DFT results

According to HSE06, CdRh2O4 [Fd-3m] (temperature: 300) has a lattice thermal conductivity in its best direction at 300 K by the Boltzmann equation in HSE06 of 31.64 W/(m K), a mean lattice thermal conductivity with one isotope of each element at 300 K by the Boltzmann equation in HSE06 of 32.22 W/(m K), a share of the heat-carrying phonons' scattering that is by four-phonon collisions at 300 K by the Boltzmann equation in HSE06 of 4.0 %, a free path beyond which half of the heat is carried at 300 K by the Boltzmann equation in HSE06 of 149.0 nm, a lattice thermal conductivity along a at 300 K by the Boltzmann equation in HSE06 of 31.64 W/(m K) and a lattice thermal conductivity along b at 300 K by the Boltzmann equation in HSE06 of 31.64 W/(m K).

According to HSE06+D3, PbHfO3 [R-3] has a highest vibration at Γ, without the longitudinal shift, in HSE06 of 679 cm⁻¹, a share of the strongest infrared line in the strength of all, in HSE06 of 41 %, a strength of the strongest infrared line in HSE06 of 2176 km/mol per formula unit, a strength per volume of all the infrared lines in HSE06 of 66.23 km/mol per Å³ and a frequency of the strongest infrared line in HSE06 of 395 cm⁻¹.